DFT results

| Crystal | Symmetry | Case | Theory | Result |
|---|---|---|---|---|
| sodium hexachlorostannate | P-31m, no. 162 | - | r2SCAN+D3(BJ)-ATM | total (electronic + ionic) dielectric constant 6.1 |
| ordered Sc0.8Al0.2N | I4/m, no. 87 | - | HISS+SOC | theoretical band gap 1.88 eV |
| elpasolite cesium silver indium chloride | - | on the lattice of Cs2AgBiCl6 | HSE06@PBE | theoretical band gap 2.39 eV |
| Ge1 H1 In1 Sr1 | P3m1, no. 156 | - | DFT-LDA | atomic volume 20.2 Å^3/atom |